DFT results

Task: estimate the ωB97X-D3(BJ) result for the gas-phase Al(CH₃)₂Cl + Al(C₂H₅)₃ ligand-exchange product complex before dissociation into Al(C₂H₅)(CH₃)Cl and Al(C₂H₅)₂(CH₃) (multiplicity = 1).
Answer: Al–C distance for the longer bond formed in the reaction 2.12 Å and Mayer bond order (MBO) of the longer Al–C bond made in the reaction 0.62

Q: What does r2SCAN+rVV10 give for the reaction Zr-O + H2 → Zr-H + H-O of one molecule with one Zr-O bond in amorphous ZrO2 (at one 2.01 Å bond picked for a low transition state, with the attacked Zr bonded to 7 O, and the leaving O to 2 Zr at an angle of 150° to the bond) (remark: this method missed its lab check on reaction energies; a learned potential made the glass; other bonds change too; the search is unsure in glasses with a metal; the attacked bond doesn't fully break)?
A: The Gibbs free energy of reaction at 25 °C with each gas at 1 bar is 0.98 eV, the Gibbs free energy of reaction at 400 °C with each gas at 1 bar is 1.47 eV and the Gibbs free energy of reaction at 900 °C with each gas at 1 bar is 2.14 eV.

Q: What does HSE06 give for an Ga3≡N• dangling bond near the SiO₂/GaN(1-100) interface (z = 0.9 Å into GaN, with z = 0 at interface 2) (remark: one site in one model; shallow levels aren't counted)?
A: The thermodynamically stable charge state for EF at the GaN valence band maximum is 0.00 e and the stable charge state at the CBM of GaN is -1 e.

Q: What does r2SCAN give for polar o-Hf₀.₅Zr₀.₅O₂ with 3.12% of the cations replaced by Zn and 1.56% of the O sites left vacant as compensation (unstressed, a single quasi-random Zr₁₆Hf₁₅ZnO₆₃ supercell, uniform P reversal in which polar and spacer layers trade places) (remark: not checked against measurements; another path to the same state is lower)?
A: The ferroelectric switching barrier is 75.3 meV per formula unit.

Task: estimate the transition-state theory on HSE06-D3(BJ)//r2SCAN+rVV10 result for the reaction [C2H5O]* + MoCl5 → Cl* + [C2H5O]MoCl4 at a full inhibitor layer of ethanol (bound by EtOH + OH* → C2H5O* + H2O; 5.4 per nm²), less one molecule per cell, on a-Al₂O₃ slab with 7.2 surface OH per nm² (10 Pa gas pressure, 1.11 nm² cell) (remark: not checked against measurements; no saddle was found; one patch of a glass that a learned potential made; the products lie above the transition state; the slab has a lower form; with estimated vibrations).
Answer: log10 of the reaction probability at 400 °C -0.5

Task: estimate the HSE06 on r2SCAN+rVV10 geometries result for monoclinic (P21/c) HfO₂ with Sc on 6.25% of cation sites and F on 3.12% of anion sites (stress-free, Hf₃₀Sc₂O₆₂F₂ SQS supercell, one configuration) (remark: not checked against measurements).
Answer: computed energy gap (counting any defect levels) 5.75 eV

Q: What does CCSD(T)//ωB97X-D3(BJ) give for gaseous TaO(NH2) (name: amidooxotantalum) (remark: not checked against measurements)?
A: The first vertical ionization energy is 7.33 eV, the adiabatic ionization energy is 7.28 eV, the vertical electron affinity is 0.82 eV, the EA_ad is 1.00 eV and the vertical detachment energy of the anion is 1.30 eV.

Q: What does B2GP-PLYP-D3(BJ)//ωB97X-D3(BJ) give for the gas-phase dissociation BMe(OEt) → B(OEt) + CH3 (remark: not checked against measurements)?
A: The dissociation energy at 0 K is 2.39 eV.

Q: What does HSE06-D3(BJ)//r2SCAN+rVV10 give for the reaction H* → H(g) (desorption of a radical) at a surface In atom on otherwise clean InP(110) surface (nothing adsorbed on one neighboring P, simulation cell of 1.47 nm²) (remark: not checked against measurements)?
A: The desorption reaction energy is 1.23 eV.

Task: estimate the r2SCAN result for an O atom (neighbours Zn at 1.99 Å (which has 5 O), In at 2.06 Å (5 O), In at 2.19 Å (6 O); 2.74 Å from the defect) at interstitial H (charge -1; as H on metal; nearest metals Ga at 1.6 Å, In at 2.2 Å, Zn at 3.2 Å, Zn at 3.3 Å and Zn at 3.3 Å) in amorphous InGaZnO_x (In/Ga/Zn molar ratio 3/1/2) (remark: such values missed their lab check; a learned potential made the glass; usually not the lowest form at this charge).
Answer: oxygen-17 quadrupolar coupling C_Q 4.76 MHz and asymmetry ηQ of the quadrupole coupling tensor 0.39

Q: What does LC-ωPBE-D3(BJ)/SMD//B3LYP-D4 with no outer waters and a literature proton hydration energy give for the aqueous equilibrium [NbO(OH)4(H2O)]⁻ + Cl⁻ + H⁺ ⇌ [NbOCl(OH)3(H2O)]⁻ + H2O (remark: not checked against measurements, and ωB97M-V/SMD's mean absolute error on binding constants is 8.1 log units)?
A: The logarithm of the equilibrium constant (log_10 K) at 25 °C is 13.2.

Q: What does LDA give for perovskite SrTiO3 with 2 Ba for Sr in 8 formula units (one quasi-random cell, stress-free, space group Cm, pseudocubic axes a ≤ b ≤ c, single domain at 0 K and fixed strain) (remark: the same calculation in r2SCAN+rVV10 missed its lab check; a very soft mode makes the permittivity uncertain along one axis; the cell is polar, so this may be a frozen ferroelectric's response; its symmetry isn't settled; omits the quantum motion that keeps real SrTiO3 non-polar)?
A: The average total (electronic + ionic) dielectric constant is 454, the static dielectric constant along a is 610, the static dielectric tensor component εbb is 378 and the c-axis static dielectric constant is 378.